Formula	Space group	Method	Remark	Formation energy per atom [eV per atom]	measured
InAl₂N₃	Cmc2₁	r²SCAN	-	-1.16	-
CuMg₃Zn₂	Amm2	GGA-PBEsol	-	-0.06	-
aluminum diboride	P6/mmm	LDA	-	-0.07	formation enthalpy = -67 kJ/mol (hexagonal)
GdHBr₂	P6₃/mmc	r²SCAN+D3(BJ)	-	-1.88	-
Au₂WS₄	I4̄2m	r²SCAN	doubtful: it includes the strain energy of another functional's geometry	-0.27	-
AgY₂AsTe₂	I4̄m2	PET-MAD-S 1.6 (machine-learned potential)	-	-1.03	-
InGaTe₃	Cmc2₁	r²SCAN+D3(BJ)+SOC	-	-0.37	-
HfTa₂V₃N₆	P6̄m2	r²SCAN	-	-1.26	-
Sr₃Hg₂Mg₂P₄	P3̄m1	GGA-PBEsol	-	-0.76	-
Zr2CuSb3	P-4m2	r²SCAN	-	-0.53	-
Ga₃PAsSb	Cm	r²SCAN+rVV10	doubtful: it includes the strain energy of another functional's geometry	-0.35	-
Al₅P₄Sb	R3m	r²SCAN	-	-0.59	-
Li₂MgBr₄	Cmmm	r²SCAN	-	-1.83	-
MgSbSe₂Br	C2/m	GGA-PBEsol	-	-0.87	-
RuRh₂Pt	I4̄m2	r²SCAN+rVV10	-	0.01	-
Sc₂Sn₂O₇	C2/m	r²SCAN	-	-2.61	-
Gd₃RbNa₂S₆	C2/m	SevenNet-0 (machine-learned potential)	-	-1.83	-
Ti₂NbAl₉	Fmmm	PET-MAD-S 1.6 (machine-learned potential)	-	-0.45	-
LaTaGe	P4/nmm	GGA-PBEsol	-	-0.54	-
Rb₂Na₄Ag₂S₃O	Pm	HSE	-	-0.92	-
Ga₂BAlN₃As	Pm	HSE	-	-0.57	-
Pd₄AlGa₃	Im3̄m	GGA-PBEsol	-	-0.67	-
Ag2TiSe3	Imm2	optB88-vdW	-	-0.51	-
Ba₂WMoO₈	I4̄	GGA-PBEsol	-	-2.65	-